OH-terminated α-cristobalite SiO<sub>2</sub>(101) bearing 4.9 single Si–OH groups per square nanometer, surface O atom (bonded to Si, and to Si of the adsorbate; 0.1 Å below the adsorbate-free surface's top heavy atom; one of 2 alike) beside the adsorbed product of the step O-H* + O-SiCl3* → (O)2SiCl2* + HCl (earlier: SiCl4 binds at O-H and loses Cl as HCl), surface coverage 0.61 nm⁻² by PBEsol ΔSCF on r2SCAN+rVV10 geometries (remark: its lab check passed, but had no case like this; the product may have lower forms) → core-level O 1s binding energy (from the vacuum level of the adsorbate-free surface, calibrated to one measured line) 538.54 eV, core-level O 1s binding-energy shift (relative to the substrate's own line) 0.60 eV